Calculated properties

1. third transition state in the aqueous cleavage of the Si-O bond of Si(OSiH3)(OH)2-OSiH3 (a cluster model of SiO2) by HF2⁻ with NH4⁺, 3 further explicit waters, etchant at 1 mol/L, its parts already together, associative path; at this point: Si-O breaks: ωB97M-V/SMD//B3LYP-D4 Si-O WBO (bond to leaving group) 0.21, IAO charge on the central Si atom 1.94 e, IAO atomic charge on the departing O atom -0.87 e
2. the intermediate in the aqueous cleavage of the Si-O bond of Si(OH)-O at a bridgehead of the cage Si(OSiH2O)3SiH (a cluster model of SiO2) by HF with H3O⁺, 3 further explicit waters, etchant at 1 mol/L, its parts already together, associative path; at this point: adduct: ωB97M-V/SMD//B3LYP-D4 Si-O WBO (bond to leaving group) 0.48, IAO charge on the central Si atom 1.91 e, IAO atomic charge on the departing O atom -0.99 e, WBI of the newly formed Si–F bond 0.51
3. second intermediate in the aqueous cleavage of the Si-O bond of Si(OSiH3)2Cl-OSiH3 (a cluster model of SiO2) by water, 3 further explicit waters, in pure water, associative path; at this point: adduct: ωB97M-V/SMD//B3LYP-D4 Si-O WBO (bond to leaving group) 0.53, IAO charge on the central Si atom 1.80 e, IAO atomic charge on the departing O atom -0.99 e
4. the first transition state in the aqueous cleavage of the Si-O bond of Si(OPO(OH)2)(OSiH3)2-OSiH3 (a cluster model of SiO2) by water (helped by H3PO4), 3 further explicit waters, etchant at 1 mol/L, associative path; at this point: Si-O forms: ωB97M-V/SMD//B3LYP-D4 Si-O WBO (bond to leaving group) 0.73, IAO charge on the central Si atom 1.89 e, IAO atomic charge on the departing O atom -1.00 e, WBI of the forming Si–O bond 0.24